DFT results

Formula, Space group, System, Functional, Result
Y₃Al₂, "P4/mbm, #127", "Al_Y (q = 0) center (4-fold site), cell size N_atoms = 30", mBEEF, DOS within ~0.4 eV of E_F 0.852 states/eV per atom
SrCoGe2, R-3m, "neutral Co vacancy, 32-atom cell", r2SCAN, DOS within ~0.4 eV of E_F 0.494 states/eV per atom; DOS spin polarization near E_F -34.92 %; largest atomic spin magnetic moment 1.015 Bohr magnetons